First-principles data

cubic Co4TaZr (F-43m, cubic) by WC (remark: doubtful: it includes the strain energy of another functional's geometry) → formation energy -0.29 eV per atom
orthorhombic AlSi2O6 (C222, orthorhombic), Ge dopant on an Al site, substituted fraction x = 1/4 by r²SCAN → lattice constant a 5.086 Å, lattice constant b 9.128 Å, lattice constant c 5.729 Å, mean distance from the doped site to its 4 nearest neighbours 1.725 Å, change in volume per atom -0.668 %
monoclinic Ga4CaO7 (C2/c, monoclinic), Pd dopant on a Ga site (site 1 of 2), 6.25% Pd substitution by r²SCAN0 → calculated widest gap near the Fermi level 3.883 eV, calculated gap between filled and empty levels 3.883 eV, net spin moment of the cell 1 μB, largest spin moment on one atom 0.577 μB
orthorhombic AlGa2Mg3(010) (Ibam, orthorhombic), 21.3 Å thick film by PBEsol → surface energy 0.72 J/m²
WAg2Se4, two-dimensional structure by HSE06 → calculated widest gap near the Fermi level 1.944 eV, calculated gap between filled and empty levels 1.944 eV
L10 NiCo(110), 6.9 Å thick film by LDA → net magnetic moment 1.18 μB per atom
orthorhombic Al6CoRh2Ru3 (Immm, orthorhombic) by N12 (remark: doubtful: it includes the strain energy of another functional's geometry) → formation energy -0.84 eV per atom
orthorhombic AlIr5 (Cmmm, orthorhombic), Ag dopant on an Ir site (site 1 of 3), substituted fraction x = 1/30 by r²SCAN → density of states within about 0.4 eV of the Fermi level 0.831 states/eV per atom
Ba8As4SeS (F-43m) by HSE06 → calculated band gap 1.61 eV
orthorhombic Ga3NP2(010) (Imm2, orthorhombic), 10.9 Å thick film by PBEsol → calculated band gap 0.37 eV
tetragonal AgAu2(001) (I4/mmm, tetragonal), 6.1 Å thick film by BEEF-vdW → surface energy 0.79 J/m²
orthorhombic Zn4STe3 (Amm2, orthorhombic), Sb dopant on a Te site (site 1 of 2), substituted fraction x = 1/12 by PET-MAD-S 1.6 (machine-learned potential) → substitution energy 1.39 eV
monoclinic ZnNa2PH(100) (P2_1/m, monoclinic), 12.0 Å thick film by HSE06 → electron affinity 0.92 eV
CeRuSn (C2/m), (010) surface, 7.1 Å film by r²SCAN → surface energy 1.22 J/m²
Cu3Au-type Cu3Pd, Ir dopant on a Pd site, substituted fraction x = 1/8 by r²SCAN → density of states within about 0.4 eV of the Fermi level 0.438 states/eV per atom
ZrCuGeAs (P4/nmm), (100) surface, 3.7 Å film by r²SCAN → density of states within about 0.2 eV of the Fermi level 0.342 states/eV per atom
rhombohedral LaCsTe2 (R-3m, rhombohedral) by PET-OMat-S+D3(BJ) (machine-learned potential) → lowest optical phonon at the zone centre (negative if imaginary) 51.86 cm⁻¹
HfZr4C4 (I4/m), (101) surface, 11.8 Å film by optPBE-vdW → calculated band gap 0.00 eV
tetragonal GaNi4Fe3 (I4/mmm, tetragonal), neutral Ni-on-Ga antisite defect, 32-atom simulation cell by r²SCAN → mean outward shift of the defect site's first shell of neighbours -0.034 Å, largest shift of a host atom 0.078 Å
Mn3Fe9Co2Ni (Cm) by MEAM (force field) → volume 11.7 Å³ per atom
monoclinic Ni4La3Si2(110) (C2/m, monoclinic), 14.9 Å thick film by PBEsol → surface energy 1.41 J/m²
rhombohedral Al5Ga2P4As3 (R3m, rhombohedral), Si dopant on a P site (site 3 of 4), substituted fraction x = 1/16 by r²SCAN+rVV10 → substitution energy 2.73 eV
trigonal Zn2Cd2SSe3 (P3m1, trigonal), Bi dopant on a Se site (next to 4 Zn), substituted fraction x = 1/12 by LDA (remark: doubtful: the moment doesn't fit the electron count, so bands are partly filled on this k-mesh) → calculated gap between filled and empty levels 0.000 eV
trigonal Cu3NiCo2 (P3m1, trigonal) by PBEsol → density of states within about 0.4 eV of the Fermi level 0.904 states/eV per atom, spin polarisation near the Fermi level -47.12 %, largest spin moment on one atom 1.645 μB